Relaxed structures from a DFT study of the reaction Si-H* + Ta(NMe2)5 → Si-Ta(NMe2)4* + HNMe2 (ligand exchange on a hydrogen-ended surface) on Si(111), with one H on each top Si atom

They can include metastable forms, forms that only their symmetry keeps from distorting, and reference structures, such as a clean host or a free molecule. Many lattices were held, and may come from another functional. Learned potentials proposed many of the starting structures, and made any amorphous part.

A slab (8 C, 41 H, 4 N, 54 Si and 1 Ta atoms), relaxed in r2SCAN+rVV10 with the first 27 atoms held:
108
Lattice="11.531 0 0 -5.7655 9.9861 0 0 0 30" pbc="T T F"
H 1.922 1.11 6
H 5.765 1.11 6
H 9.609 1.11 6
H 0 4.438 6
H 3.844 4.438 6
H 7.687 4.438 6
H -1.922 7.767 6
H 1.922 7.767 6
H 5.766 7.767 6
Si 1.922 1.11 7.496
Si 5.765 1.11 7.496
Si 9.609 1.11 7.496
Si 0 4.438 7.496
Si 3.844 4.438 7.496
Si 7.687 4.438 7.496
Si -1.922 7.767 7.496
Si 1.922 7.767 7.496
Si 5.766 7.767 7.496
Si 0 0 8.28
Si 3.844 0 8.28
Si 7.687 0 8.28
Si -1.922 3.329 8.28
Si 1.922 3.329 8.28
Si 5.766 3.329 8.28
Si -3.844 6.657 8.28
Si 0 6.657 8.28
Si 3.844 6.657 8.28
Si 7.687 0.021 10.633
Si 1.923 3.325 10.62
Si 5.777 3.338 10.636
Si 9.6 3.338 10.636
Si 3.87 6.641 10.628
Si 7.69 6.642 10.637
Si -0.02 6.655 10.629
Si -1.92 9.984 10.619
Si 5.76 9.985 10.615
Si -0.003 2.217 11.392
Si 3.851 2.215 11.394
Si 1.92 5.557 11.358
Si -3.848 8.875 11.378
Si 0.006 8.878 11.397
Si 3.838 8.864 11.376
Si 7.687 2.239 11.463
Si -1.93 5.542 11.474
Si 5.787 5.538 11.485
Si -0.001 2.208 13.735
Si 3.85 2.208 13.739
Si 1.924 5.552 13.684
Si -3.854 8.88 13.714
Si 0 8.884 13.743
Si 3.843 8.861 13.71
Si 7.692 2.318 13.835
Si -1.984 5.51 13.855
Si 5.861 5.5 13.874
Si 3.833 4.441 14.444
Si 1.924 1.104 14.492
Si 5.787 1.117 14.506
Si 9.595 1.091 14.455
Si 0.024 4.433 14.466
Si -1.936 7.782 14.479
Si 1.922 7.757 14.48
Si 5.767 7.771 14.496
Si 7.722 4.433 14.941
H 9.647 0.98 15.938
H 3.63 4.394 15.918
H 1.922 1.093 15.994
H 5.735 1.077 16.007
H 0.184 4.371 15.954
H 1.938 7.735 15.983
H -2.005 7.938 15.963
H 5.777 7.912 15.99
H -1.184 5.387 16.982
H 4.403 5.748 17.091
H 4.345 2.854 17.152
H -0.866 1.831 17.375
H -1.162 7.056 17.516
H 5.95 6.372 17.62
H 8.551 0.563 17.7
N 5.743 4.29 17.836
C -1.435 6.039 17.82
N 8.799 2.641 17.927
H -0.816 3.522 17.867
Ta 7.7 4.267 17.938
C 5.179 5.63 17.854
H 7.074 1.435 18.072
C -1.29 2.563 18.073
C 4.799 3.216 18.08
N -2.85 5.964 18.137
C 8.145 1.395 18.288
H -3.218 8.011 18.451
H 5.293 2.373 18.571
H 3.987 3.554 18.738
H -0.809 5.768 18.687
H 4.742 5.871 18.836
C -3.266 7.057 18.994
H -1.021 2.254 19.095
H 8.279 1.176 19.359
H 7.243 6.915 19.351
H -2.61 7.134 19.874
N 7.448 4.138 19.964
H -1.981 4.021 20.169
H 5.372 4.318 20.246
C 8.647 4.082 20.781
C 6.296 4.312 20.818
H -2.792 4.979 21.415
H 6.351 5.259 21.385
H 8.639 3.212 21.457
H 6.226 3.505 21.566

A slab (8 C, 41 H, 4 N, 54 Si and 1 Ta atoms), relaxed in r2SCAN+rVV10 with the first 27 atoms held:
108
Lattice="11.531 0 0 -5.7655 9.9861 0 0 0 30" pbc="T T F"
H 1.922 1.11 6
H 5.765 1.11 6
H 9.609 1.11 6
H 0 4.438 6
H 3.844 4.438 6
H 7.687 4.438 6
H -1.922 7.767 6
H 1.922 7.767 6
H 5.766 7.767 6
Si 1.922 1.11 7.496
Si 5.765 1.11 7.496
Si 9.609 1.11 7.496
Si 0 4.438 7.496
Si 3.844 4.438 7.496
Si 7.687 4.438 7.496
Si -1.922 7.767 7.496
Si 1.922 7.767 7.496
Si 5.766 7.767 7.496
Si 0 0 8.28
Si 3.844 0 8.28
Si 7.687 0 8.28
Si -1.922 3.329 8.28
Si 1.922 3.329 8.28
Si 5.766 3.329 8.28
Si -3.844 6.657 8.28
Si 0 6.657 8.28
Si 3.844 6.657 8.28
Si 3.84 0.001 10.619
Si 7.695 0.019 10.629
Si 11.529 0 10.618
Si 1.924 3.336 10.614
Si 5.779 3.332 10.635
Si 9.595 3.335 10.637
Si -0.025 6.644 10.628
Si 3.864 6.648 10.633
Si 7.691 6.643 10.637
Si 0.002 2.225 11.376
Si 3.845 2.223 11.387
Si 1.917 5.56 11.378
Si -3.849 8.872 11.394
Si 0.011 8.874 11.359
Si 3.844 8.872 11.396
Si 7.688 2.228 11.475
Si -1.938 5.535 11.485
Si 5.784 5.537 11.464
Si 0.011 2.227 13.711
Si 3.835 2.226 13.728
Si 1.915 5.556 13.714
Si -3.851 8.877 13.738
Si 0.006 8.872 13.686
Si 3.854 8.875 13.741
Si 5.852 5.495 13.838
Si 7.684 2.292 13.858
Si -2.005 5.49 13.873
Si -1.911 7.773 14.448
Si 1.92 1.112 14.489
Si 5.747 1.092 14.465
Si 9.634 1.117 14.477
Si 0.008 4.435 14.496
Si 3.84 4.456 14.459
Si 5.766 7.748 14.504
Si 1.919 7.773 14.481
Si 7.672 4.414 14.94
H 3.719 4.449 15.943
H -1.851 7.968 15.923
H 5.598 0.989 15.952
H 1.914 1.121 15.991
H 9.813 1.097 15.96
H 0.125 4.354 15.99
H 1.895 7.771 15.984
H 5.757 7.821 16.004
H 7.116 1.706 16.982
H -1.045 6.621 17.117
H -3.591 8.106 17.149
H 8.555 0.808 17.422
H 3.916 3.185 17.454
H -1.298 4.962 17.61
H 3.954 5.66 17.67
C 7.841 1.556 17.784
N -2.99 6.192 17.83
N 5.593 4.366 17.928
Ta 7.552 4.502 17.927
C -1.55 5.998 17.862
H 5.338 2.272 17.956
H 5.475 6.472 17.983
N 8.52 2.797 18.111
C 4.774 3.187 18.137
C -3.443 7.549 18.079
C 4.883 5.592 18.249
H -1.065 2.045 18.382
H 7.145 7.548 18.633
H 7.325 1.132 18.661
H -2.706 8.096 18.682
C 9.684 2.574 18.945
H -1.13 6.231 18.854
H 4.39 3.161 19.168
H -1.435 3.518 19.306
H 4.642 5.64 19.323
H 9.423 1.962 19.822
N 7.592 4.773 19.954
H 6.521 2.962 20.156
H -2.809 6.524 20.233
C 6.949 3.76 20.77
C -3.289 5.737 20.81
H 6.137 4.183 21.383
H -2.519 5.262 21.442
H 7.666 3.292 21.464
H 7.523 6.213 21.498

A slab (8 C, 41 H, 4 N, 54 Si and 1 Ta atoms), relaxed in r2SCAN+rVV10 with the first 27 atoms held:
108
Lattice="11.531 0 0 -5.7655 9.9861 0 0 0 30" pbc="T T F"
H 1.922 1.11 6
H 5.765 1.11 6
H 9.609 1.11 6
H 0 4.438 6
H 3.844 4.438 6
H 7.687 4.438 6
H -1.922 7.767 6
H 1.922 7.767 6
H 5.766 7.767 6
Si 1.922 1.11 7.496
Si 5.765 1.11 7.496
Si 9.609 1.11 7.496
Si 0 4.438 7.496
Si 3.844 4.438 7.496
Si 7.687 4.438 7.496
Si -1.922 7.767 7.496
Si 1.922 7.767 7.496
Si 5.766 7.767 7.496
Si 0 0 8.28
Si 3.844 0 8.28
Si 7.687 0 8.28
Si -1.922 3.329 8.28
Si 1.922 3.329 8.28
Si 5.766 3.329 8.28
Si -3.844 6.657 8.28
Si 0 6.657 8.28
Si 3.844 6.657 8.28
Si -0.001 0.006 10.62
Si 7.689 0.02 10.63
Si 1.918 3.324 10.623
Si 5.776 3.332 10.637
Si 9.601 3.334 10.638
Si -0.015 6.644 10.63
Si 3.862 6.643 10.627
Si 7.688 6.648 10.635
Si -1.914 9.983 10.612
Si -0.006 2.222 11.42
Si 3.846 2.215 11.385
Si 1.925 5.549 11.382
Si -3.84 8.88 11.375
Si 0.011 8.869 11.379
Si 3.841 8.868 11.369
Si 7.69 2.237 11.47
Si -1.937 5.538 11.466
Si 5.781 5.539 11.467
Si 3.844 2.205 13.722
Si 1.927 5.547 13.717
Si -3.832 8.892 13.706
Si 0.009 8.87 13.713
Si 3.842 8.862 13.699
Si -0.007 2.222 13.776
Si -1.98 5.53 13.844
Si 7.679 2.278 13.853
Si 5.804 5.529 13.852
Si 1.926 1.109 14.502
Si 5.759 1.092 14.488
Si 9.598 1.072 14.486
Si 3.828 4.413 14.488
Si 0.008 4.461 14.5
Si -1.92 7.787 14.48
Si 1.927 7.761 14.486
Si 5.781 7.803 14.475
Si 7.679 4.449 14.848
H 9.641 0.912 15.97
H 5.672 1.013 15.969
H 1.948 1.088 16
H 3.719 4.314 15.973
H 0.122 4.495 15.989
H 1.937 7.766 15.986
H -1.924 7.91 15.96
H 5.813 7.97 15.958
H -1.661 2.941 16.715
H 5.025 6.077 16.667
H 4.69 1.769 17.643
Ta 7.55 4.526 17.596
H 8.188 1.411 17.703
C 4.886 6.075 17.749
H -1.192 7.38 17.726
H -3.236 8.412 17.651
H 6.616 0.63 17.796
C -1.433 2.963 17.786
H -1.025 5.623 17.767
N 6.548 2.741 17.925
H -0.433 3.412 17.893
H 3.915 5.598 17.957
N -3.017 6.331 17.964
H 10.158 1.919 18.131
H 4.575 3.485 18.053
H 4.814 7.126 18.076
C 7.212 1.469 18.181
C 5.139 2.575 18.243
C -1.582 6.461 18.184
H 6.829 7.584 18.191
C -3.621 7.61 18.299
N 5.959 5.374 18.406
N 9.112 3.727 18.504
H 7.341 1.298 19.262
H 5.007 2.292 19.301
H -1.358 6.53 19.262
H -3.378 7.9 19.336
C 5.813 5.353 19.841
C -2.161 3.811 19.919
H -1.109 4.072 20.109
H 4.817 4.985 20.128
H 6.548 4.683 20.299
H 5.942 6.356 20.28
H 9.167 2.857 20.432
H 8.753 4.588 20.378

A slab (8 C, 41 H, 4 N, 54 Si and 1 Ta atoms), relaxed in r2SCAN+rVV10 with the first 27 atoms held:
108
Lattice="11.531 0 0 -5.7655 9.9861 0 0 0 30" pbc="T T F"
H 1.922 1.11 6
H 5.766 1.11 6
H 9.609 1.11 6
H 0 4.438 6
H 3.844 4.438 6
H 7.687 4.438 6
H -1.922 7.767 6
H 1.922 7.767 6
H 5.766 7.767 6
Si 1.922 1.11 7.496
Si 5.766 1.11 7.496
Si 9.609 1.11 7.496
Si 0 4.438 7.496
Si 3.844 4.438 7.496
Si 7.687 4.438 7.496
Si -1.922 7.767 7.496
Si 1.922 7.767 7.496
Si 5.766 7.767 7.496
Si 0 0 8.28
Si 3.844 0 8.28
Si 7.687 0 8.28
Si -1.922 3.329 8.28
Si 1.922 3.329 8.28
Si 5.766 3.329 8.28
Si -3.844 6.658 8.28
Si 0 6.658 8.28
Si 3.844 6.658 8.28
Si 7.687 0.021 10.633
Si 11.526 0 10.615
Si 1.923 3.324 10.621
Si 5.777 3.337 10.635
Si 9.601 3.338 10.636
Si 3.87 6.64 10.627
Si 7.689 6.643 10.636
Si -0.02 6.655 10.629
Si -1.92 9.983 10.618
Si -0.003 2.218 11.395
Si 3.852 2.214 11.393
Si 1.921 5.557 11.359
Si -3.848 8.875 11.378
Si 0.007 8.878 11.398
Si 3.839 8.863 11.373
Si 7.688 2.239 11.463
Si -1.93 5.542 11.472
Si 5.788 5.538 11.485
Si -0.001 2.209 13.741
Si 3.851 2.206 13.737
Si 1.925 5.551 13.685
Si -3.853 8.879 13.713
Si 0.001 8.884 13.744
Si 3.844 8.858 13.707
Si 7.693 2.317 13.835
Si -1.985 5.51 13.853
Si 5.862 5.499 13.874
Si 3.835 4.437 14.442
Si 1.925 1.103 14.492
Si 5.788 1.117 14.508
Si 9.594 1.087 14.453
Si 0.022 4.437 14.468
Si -1.936 7.782 14.478
Si 1.924 7.757 14.48
Si 5.767 7.769 14.496
Si 7.723 4.432 14.942
H 9.638 0.966 15.935
H 3.635 4.381 15.916
H 1.927 1.09 15.994
H 5.738 1.082 16.009
H 0.176 4.393 15.957
H 1.942 7.735 15.982
H -2.003 7.936 15.962
H 5.776 7.91 15.989
H -1.178 5.528 16.975
H 4.352 5.699 17.117
H 4.3 2.885 17.196
H -0.84 1.917 17.283
H 5.896 6.369 17.603
H -1.218 7.158 17.621
H 8.67 0.552 17.74
H -0.843 3.604 17.786
N 5.744 4.286 17.849
N 8.811 2.644 17.906
Ta 7.701 4.264 17.939
C 5.149 5.612 17.862
C -1.459 6.115 17.851
C -1.272 2.625 18.001
H 7.149 1.358 18.088
C 4.82 3.199 18.108
N -2.874 5.977 18.146
C 8.22 1.378 18.303
H 5.35 2.332 18.513
H -3.297 7.998 18.544
H -0.833 5.808 18.706
H 4.058 3.498 18.841
H 4.726 5.855 18.85
H -0.954 2.319 19.01
C -3.334 7.021 19.045
H 8.366 1.197 19.379
H 7.172 6.842 19.373
H -2.699 7.072 19.942
N 7.472 4.088 19.966
H -1.958 3.931 20.153
H 5.406 4.342 20.268
C 8.674 3.98 20.773
C 6.333 4.279 20.833
H 8.657 3.082 21.412
H -2.747 4.847 21.443
H 6.428 5.204 21.43
H 6.236 3.45 21.553

A slab (8 C, 41 H, 4 N, 54 Si and 1 Ta atoms), relaxed in r2SCAN+rVV10 with the first 27 atoms held:
108
Lattice="11.531 0 0 -5.7655 9.9861 0 0 0 30" pbc="T T F"
H 1.922 1.11 6
H 5.766 1.11 6
H 9.609 1.11 6
H 0 4.438 6
H 3.844 4.438 6
H 7.687 4.438 6
H -1.922 7.767 6
H 1.922 7.767 6
H 5.766 7.767 6
Si 1.922 1.11 7.496
Si 5.766 1.11 7.496
Si 9.609 1.11 7.496
Si 0 4.438 7.496
Si 3.844 4.438 7.496
Si 7.687 4.438 7.496
Si -1.922 7.767 7.496
Si 1.922 7.767 7.496
Si 5.766 7.767 7.496
Si 0 0 8.28
Si 3.844 0 8.28
Si 7.687 0 8.28
Si -1.922 3.329 8.28
Si 1.922 3.329 8.28
Si 5.766 3.329 8.28
Si -3.844 6.658 8.28
Si 0 6.658 8.28
Si 3.844 6.658 8.28
Si 7.697 0.016 10.624
Si 11.527 0.004 10.617
Si -1.931 3.345 10.636
Si 1.921 3.331 10.616
Si 5.774 3.337 10.631
Si -0.021 6.649 10.635
Si 3.868 6.631 10.637
Si 7.686 6.641 10.64
Si -1.92 9.983 10.615
Si -0.001 2.228 11.39
Si 3.845 2.217 11.379
Si 7.686 2.234 11.441
Si 1.916 5.552 11.388
Si -3.849 8.874 11.378
Si 0.015 8.88 11.373
Si 3.845 8.857 11.375
Si -1.938 5.546 11.493
Si 5.79 5.53 11.501
Si 0.001 2.228 13.732
Si 3.838 2.209 13.716
Si 1.915 5.538 13.729
Si 3.859 8.847 13.709
Si -3.85 8.883 13.714
Si 0.017 8.887 13.707
Si 7.689 2.293 13.802
Si -2.002 5.51 13.885
Si 5.869 5.472 13.899
Si 9.605 1.089 14.414
Si 1.917 1.108 14.486
Si 5.769 1.118 14.473
Si -0.005 4.442 14.523
Si 3.837 4.423 14.472
Si -1.911 7.806 14.459
Si 1.927 7.759 14.478
Si 5.781 7.754 14.5
Si 7.722 4.361 14.969
H 9.664 1.038 15.891
H -1.886 8.067 15.929
H 1.925 1.103 15.987
H 5.677 1.11 15.97
H 3.68 4.332 15.953
H 0.068 4.395 16.025
H 1.925 7.756 15.98
H 5.782 7.914 15.992
H -3.129 6.401 16.873
H 8.017 0.039 17.019
H 4.628 5.738 17.048
H -1.393 6.382 17.166
H 6.263 6.217 17.497
H 10.308 0.916 17.671
C -2.373 6.327 17.655
H 3.855 3.412 17.803
C 5.412 5.602 17.801
C 7.747 0.618 17.912
H 6.665 0.772 17.891
N 8.452 1.885 17.929
N 5.8 4.211 17.926
H -1.103 2.639 18.006
Ta 7.693 3.687 18.048
C 9.87 1.732 18.253
H -2.472 7.197 18.323
C 4.748 3.356 18.437
N -2.502 5.088 18.391
H 5.069 2.311 18.455
H 7.997 0.011 18.793
H 5.032 5.99 18.759
H -0.475 4.96 18.952
H 10.009 1.503 19.319
C -1.473 4.992 19.413
H 4.471 3.644 19.463
N 7.461 3.382 20.041
H -1.602 4.096 20.021
H -1.504 5.87 20.073
H 6.669 5.332 20.216
H 8.121 1.409 20.342
C 6.984 4.495 20.843
C 7.868 2.302 20.908
H 8.741 2.574 21.53
H 6.133 4.199 21.475
H 7.774 4.864 21.517
H 7.058 2.04 21.607
